formula & symmetry & case & method & result \\
\hline
N$_{3}$Nb$_{2}$Zr & R32, #155 & C substitutional on N, 16.7% C & N12 & density of states within about 0.4 eV of the Fermi level 0.385 states/eV per atom \\
NSc$_{2}$Sn (11$\bar{2}$0) & P6$_{3}$/mmc, #194 & 6.5 Å film & PBEsol & surface energy 1.63 J/m² \\